1. Ba3Ga2Ge2 (Immm), lead dopant on a gallium site (Pb_Ga), site fraction 1/10: r²SCAN substitution energy 0.27 eV
2. CaScSe2 (P4/mmm), hafnium dopant on a calcium site (Hf_Ca), site fraction 1/8: HSE (remark: doubtful: it includes the strain energy of another functional's geometry) substitution energy 2.12 eV
3. 1T-HfSe2 (P-3m1), lanthanum dopant on a hafnium site (La_Hf), site fraction 1/9: DFT-LDA (remark: doubtful: it includes the strain energy of another functional's geometry) substitution energy 0.44 eV
4. CuSn2GaO4 (C2/m), nitrogen dopant on an oxygen site (N_O) (next to 1 Ga and 3 Sn), site fraction 1/16: r²SCAN substitution energy 3.41 eV
5. TiV2Si6 (C222), chromium dopant on a vanadium site (Cr_V), site fraction 1/8: HSE substitution energy 1.75 eV
6. T′-phase La2CuO4, hydrogen dopant on an oxygen site (H_O) (6-fold site), site fraction 1/20: r2SCAN+D3(BJ)-ATM substitution energy 2.40 eV
7. MgSc6In (P4/mmm), cadmium dopant on a scandium site (Cd_Sc) (next to 2 In, 2 Mg and 8 Sc), site fraction 1/24: GGA-PBEsol substitution energy -0.29 eV
8. ordered In0.75Ga0.25N (P-4m2), boron dopant on a gallium site (B_Ga), site fraction 1/8: HSE (remark: doubtful: it includes the strain energy of another functional's geometry) substitution energy 1.51 eV
9. TaWS4 (R3m), bismuth dopant on a sulfur site (Bi_S) (site 4 of 4), site fraction 1/16: HSE06+D3(BJ) (remark: doubtful: it includes the strain energy of another functional's geometry) substitution energy 2.36 eV
10. Sr2MnCu3As4 (P-4m2), antimony dopant on an arsenic site (Sb_As) (site 2 of 3), site fraction 1/16: GGA-PBEsol (remark: not the ground state) substitution energy 0.53 eV
11. TiNb3Mo4 (Pmmm), vanadium dopant on a niobium site (site 1 of 2), site fraction 1/12: HSE substitution energy 0.25 eV
12. YSc7N8 (Pmmm), titanium dopant on a scandium site (Ti_Sc) (site 3 of 4), site fraction 1/14: rev-vdW-DF2 (remark: doubtful: it includes the strain energy of another functional's geometry) substitution energy 0.41 eV
13. V2GaC MAX phase, chromium dopant on a vanadium site (Cr_V), site fraction 1/16: HSE (remark: doubtful: it includes the strain energy of another functional's geometry) substitution energy 2.09 eV
14. Ta3B2 (P4/mbm), iridium dopant on a tantalum site (Ir_Ta) (6-fold site), site fraction 1/18: SevenNet-l3i5 (machine-learned potential) substitution energy 1.44 eV
15. TiMoB4 (P6/mmm), carbon dopant on a boron site (C_B), site fraction 1/16: r²SCAN substitution energy 2.17 eV
16. infinite-layer SrCuO2, molybdenum dopant on a strontium site (Mo_Sr), site fraction 1/8: GGA-PBEsol (remark: doubtful) substitution energy 2.72 eV
17. CoGaSn (F-43m), copper dopant on a gallium site (Cu_Ga), site fraction 1/8: GGA-PBEsol substitution energy 0.80 eV
18. Au8Al3 (R-3c), Ge substituting for Al (site 3 of 3), 1 in 12: r2SCAN+SOC (remark: doubtful: it includes the strain energy of another functional's geometry) substitution energy 1.75 eV
19. BeCd4Te5 (Cm), S substituting for Te (next to 1 Be), 1 in 15: BEEF-vdW (remark: doubtful: it includes the strain energy of another functional's geometry) substitution energy -0.56 eV
20. IrSn2 (Fm-3m), antimony dopant on a tin site (Sb_Sn), site fraction 1/16: GGA-PBEsol substitution energy 0.05 eV
21. Zr3IrN (Cmcm), hafnium dopant on a zirconium site (Hf_Zr) (15-fold site), site fraction 1/18: SG4 (remark: doubtful: it includes the strain energy of another functional's geometry) substitution energy -0.12 eV
22. Mg4YAu5 (P4/mmm), zinc dopant on a gold site (Zn_Au) (site 1 of 3), site fraction 1/20: SOGGA11 substitution energy 0.82 eV
23. B13C2 (R-3m), indium dopant on a boron site (In_B) (next to 2 C), site fraction 1/26: PET-OMAD-S (machine-learned potential) substitution energy 2.65 eV
24. Y2Pt3CuGe4 (C222), iridium dopant on a platinum site (Ir_Pt) (4-fold site), site fraction 1/9: HSE substitution energy 0.66 eV